DFT results

At the B3LYP-D4/C-PCM level, the second transition state in the aqueous cleavage of the Ge-N bond of Ge(OH)3-NHGe(OH)3 (a cluster model of the oxidised surface of a nitride of Ge) by HF (3 further explicit waters, etchant at 1 mol/L, associative path; at this point: H transfer) shows a r(Ge–N_leaving) of 1.907 Å and an unsigned wavenumber of the imaginary mode of 619 cm^-1. According to B3LYP-D4/C-PCM, the fourth transition state in the aqueous cleavage of the Ge-N bond of Ge(OH)3-NHGe(OH)3 (a cluster model of the oxidised surface of a nitride of Ge) by OH⁻ (3 further explicit waters, etchant at 1 mol/L, associative path; at this point: Ge-N breaks) has a r(Ge–N_leaving) of 2.560 Å and an unsigned wavenumber of the imaginary mode of 68 cm^-1. At the B3LYP-D4/C-PCM level, the third intermediate in the aqueous cleavage of the Ge-N bond of Ge(OH)3-NH2 (a cluster model of the oxidised surface of a nitride of Ge) by OH⁻ (3 further explicit waters, etchant at 1 mol/L, associative path; at this point: adduct) shows a r(Ge–N_leaving) of 2.139 Å. At the PBE0-D3(BJ) level, gaseous Ge(NH2)2 shows a Ge-N internuclear separation (center-ligand) of 1.824 Å, an IAO atomic charge at the Ge center of 0.62 e and a net Bader charge on the Ge center of 1.12 e.